Calculated properties

| formula | space group | system | theory | D(E) averaged from about 0.4 eV below to about 0.4 eV above EF [states/eV per atom] |
|---|---|---|---|---|
| Al4MgCa | F-43m | - | DFT (LDA) | 0.487 |
| LaIrZn | Pnma | neutral La-on-Ir antisite, 24-atom cell | HISS | 0.448 |
| ordered Sr0.75Ca0.25Al2 | Cm | V_Al^{×} (site 2 of 4), calculated in a cell of 36 atoms | r2SCAN+SOC | 0.468 |
| Sn5Sr3 | Cmcm | - | hybrid DFT (HSE06) | 0.346 |